formula & space group & functional & calculated minimum direct energy gap [eV] \\
\hline
PtRb$_{5}$O$_{2}$Se & #123 & HSE06 & 1.67 \\